Q: What does r2SCAN+rVV10 give for B2 MnRh?
A: The magnetic moment per atom is 2.05 μ_B/atom.

Task: estimate the GGA-PBEsol result for a 2D slab of CoNiBr$_4$ [C2/m] (2 ML).
Answer: magnetic moment per atom 0.83 μ_B/atom

Q: What does r2SCAN meta-GGA give for Ni$_2$MnGa [I4/mmm]?
A: The magnetic moment per atom is 1.10 μ_B/atom.
When Ni2MnGa (L21, Fm-3m) is measured, the saturation moment per atom is 1.04 μB (spontaneous magnetisation at 4.2 or 5 K).

Q: What does r2SCAN meta-GGA give for CoPd$_2$Ni(110) [Pmmm] (thickness t = 8.5 Å)?
A: The magnetic moment per atom is 0.90 μ_B/atom.